compound & symmetry & theory & result \\
\hline
CdBeSSe & P3m1, trigonal & r2SCAN & mass density 4.564 g/cc; mean NN distance 2.325 Å; unit cell dimension a 3.855 Å; unit-cell edge length c 19.71 Å; mean distance between the beryllium site and the 4 closest atoms 2.291 Å \\
CuZn2Ga & P4/mmm, tetragonal & r2SCAN & mean atomic volume 14.2 Å³/atom \\
ScAlN2 & R-3m & PBEsol & Debye temperature derived from elastic moduli 964.0 K \\
TaNbCu3Al3 & P4mm, tetragonal & r2SCAN & DOS within ~0.2 eV of EF 0.489 states/eV per atom \\